crystal  space group  system  method  thermoelectric power at room temperature and a carrier density of 1e+18 cm⁻³ [μV K⁻¹]  thermoelectric power at room temperature and a carrier density of 1e+19 cm⁻³ [μV K⁻¹]  thermoelectric power at room temperature and a carrier density of 1e+20 cm⁻³ [μV K⁻¹]  thermoelectric power at room temperature and a carrier density of 1e+21 cm⁻³ [μV K⁻¹]
orthorhombic KNaTe  Pnma, No. 62  p-type carriers  HSE06+SOC  533  340  175  55